Simulation summary

Within PBEsol, the (010) surface of MgSnO2 [Ama2] (9.3 Å film) is found to have a conduction band minimum below the vacuum level of 2.70 eV.

Neutral Zn_In in Mg₅Zn₂In [Fmmm] (32-atom supercell, referenced to the pure elements) was studied in MS1 (remark: doubtful: it includes the strain energy of another functional's geometry), where its E_form equals 0.15 eV.